Calculated properties

compound & system & method & remark & energy relative to AbC AbbA stacking [meV per unit cell] & interlayer distance between facing atomic planes [angstrom] & ΔV (top vacuum − bottom vacuum) [mV] & wavenumber of the rigid-layer shear mode [cm-1] & ω_LBM (rigid layers) [cm-1] & areal density of electrons transferred from the bottom to the top layer [×10¹² cm⁻²] \\
\hline
bilayer of GaSe-type GaInS2 (S-Ga-In-S from the bottom) on HfSe2 in AbC BccB stacking & stacking written from the bottom layer up, anion sites capitalized, lattice mismatch fully accommodated by strain & r2SCAN+rVV10 & not checked against measurements & 13.94 & 3.222 & -398.8 & 11.6 & 27.1 & 0.47 \\